According to phonons at Γ and the response to a field (r²SCAN+rVV10), ordered CdSb0.5As0.5 (P212121) (temperature: 600, bands: hse06, carriers: electrons, doping: 19) has a total (electronic + ionic) dielectric constant passed to AMSET of 30.3 and an effective polar optical phonon energy of 11 meV.
According to phonons at Γ and the response to a field (r²SCAN), Al2Ba3Sb4 (Pnnm) (temperature: 900, bands: hse06, carriers: holes, doping: 19) has a total (electronic + ionic) dielectric constant passed to AMSET of 15.8 and an effective polar optical phonon energy of 18 meV.
At the phonons at Γ and the response to a field (r²SCAN) level, Cu2SiTe3 (Pnnm) (temperature: 900, bands: hse06, carriers: holes, doping: 19) shows a total (electronic + ionic) dielectric constant passed to AMSET of 13.2 and an effective polar optical phonon energy of 26 meV.
At the phonons at Γ and the response to a field (r²SCAN) level, SnCaBa (Pnma) (temperature: 600, bands: hse06, carriers: electrons, doping: 19) shows a total (electronic + ionic) dielectric constant passed to AMSET of 26.0 and an effective polar optical phonon energy of 15 meV.
According to phonons at Γ and the response to a field (r²SCAN), Cd2SnGeO6 (R3) (temperature: 300, bands: hse06, carriers: electrons, doping: 19) has a total (electronic + ionic) dielectric constant passed to AMSET of 12.4 and an effective polar optical phonon energy of 59 meV.
According to phonons at Γ and the response to a field (r²SCAN), InZnHgCuTe4 (I-4) (temperature: 900, bands: hse06, carriers: holes, doping: 19) has a total (electronic + ionic) dielectric constant passed to AMSET of 15.3 and an effective polar optical phonon energy of 14 meV.
At the phonons at Γ and the response to a field (r²SCAN+rVV10) level, Be3N2 (R3m) (temperature: 300, bands: hse06, carriers: electrons, doping: 19) shows a total (electronic + ionic) dielectric constant passed to AMSET of 12.8 and an effective polar optical phonon energy of 107 meV.
At the phonons at Γ and the response to a field (r²SCAN+rVV10) level, Sb2TeSe2 (R3m) (temperature: 600, bands: hse06, carriers: electrons, doping: 19) shows a total (electronic + ionic) dielectric constant passed to AMSET of 131.7 and an effective polar optical phonon energy of 20 meV.
At the phonons at Γ and the response to a field (r²SCAN+rVV10) level, BiGa3InNa3KSb15 (Pm) shows a total (electronic + ionic) dielectric constant passed to AMSET of 18.0 and an effective polar optical phonon energy of 13 meV.
According to phonons at Γ and the response to a field (r²SCAN), InScS2 (R-3m) (temperature: 600, bands: hse06, carriers: holes, doping: 19) has a total (electronic + ionic) dielectric constant passed to AMSET of 69.3 and an effective polar optical phonon energy of 23 meV.
At the phonons at Γ and the response to a field (r²SCAN) level, Li3Zr3TiNi4In3Pb (R3m) (temperature: 300, bands: hse06, carriers: electrons, doping: 19) shows a total (electronic + ionic) dielectric constant passed to AMSET of 33.5 and an effective polar optical phonon energy of 27 meV.
At the phonons at Γ and the response to a field (r²SCAN+rVV10) level, PtPbSe3 (R-3) shows a total (electronic + ionic) dielectric constant passed to AMSET of 25.7 and an effective polar optical phonon energy of 13 meV.
According to phonons at Γ and the response to a field (r²SCAN), TiHgCu2Se4 (P-42m) (temperature: 600, bands: hse06, carriers: holes, doping: 19) has a total (electronic + ionic) dielectric constant passed to AMSET of 8.8 and an effective polar optical phonon energy of 12 meV.
According to phonons at Γ and the response to a field (r²SCAN), ordered Hg0.5Zn0.5Se (Pna21) (temperature: 900, bands: hse06, carriers: electrons, doping: 19) has a total (electronic + ionic) dielectric constant passed to AMSET of 15.1 and an effective polar optical phonon energy of 17 meV.
At the phonons at Γ and the response to a field (r²SCAN+rVV10) level, GaAsSe4 (I-4) (temperature: 900, bands: hse06, carriers: electrons, doping: 19) shows a total (electronic + ionic) dielectric constant passed to AMSET of 11.1 and an effective polar optical phonon energy of 16 meV.
According to phonons at Γ and the response to a field (r²SCAN+rVV10), Tl2SiTe2Se (P21/c) (temperature: 600, bands: hse06, carriers: electrons, doping: 19) has a total (electronic + ionic) dielectric constant passed to AMSET of 21.1 and an effective polar optical phonon energy of 11 meV.
At the phonons at Γ and the response to a field (r²SCAN+rVV10) level, ordered GeAs1.5P0.5 (Pmm2) (temperature: 900, bands: hse06, carriers: holes, doping: 19) shows a total (electronic + ionic) dielectric constant passed to AMSET of 12.9 and an effective polar optical phonon energy of 26 meV.
According to phonons at Γ and the response to a field (r²SCAN+rVV10), Te4S (P3221) (temperature: 300, bands: hse06, carriers: electrons, doping: 19) has a total (electronic + ionic) dielectric constant passed to AMSET of 26.5 and an effective polar optical phonon energy of 12 meV.
At the phonons at Γ and the response to a field (r²SCAN) level, Bi2Mg3 (I-42d) (temperature: 900, bands: hse06, carriers: holes, doping: 19) shows a total (electronic + ionic) dielectric constant passed to AMSET of 15.7 and an effective polar optical phonon energy of 27 meV.
According to phonons at Γ and the response to a field (r²SCAN), ordered RbGa0.5Al0.5Sn2 (P21) has a total (electronic + ionic) dielectric constant passed to AMSET of 21.8 and an effective polar optical phonon energy of 6 meV.
At the phonons at Γ and the response to a field (r²SCAN+U+rVV10) level, Cs2CuSbCl6 (Fm-3m) (temperature: 300, bands: hse06, carriers: electrons, doping: 19) shows a total (electronic + ionic) dielectric constant passed to AMSET of 16.5 and an effective polar optical phonon energy of 24 meV.
According to phonons at Γ and the response to a field (r²SCAN), Ba3GaN3 (P21/c) (temperature: 900, bands: hse06, carriers: electrons, doping: 19) has a total (electronic + ionic) dielectric constant passed to AMSET of 30.2 and an effective polar optical phonon energy of 39 meV.
According to phonons at Γ and the response to a field (r²SCAN), Zr6CrI12 (R-3) (temperature: 900, bands: hse06, carriers: holes, doping: 19) has a total (electronic + ionic) dielectric constant passed to AMSET of 8.5 and an effective polar optical phonon energy of 20 meV.
At the phonons at Γ and the response to a field (r²SCAN) level, HgAs2 (P41212) (temperature: 600, bands: hse06, carriers: electrons, doping: 19) shows a total (electronic + ionic) dielectric constant passed to AMSET of 23.0 and an effective polar optical phonon energy of 8 meV.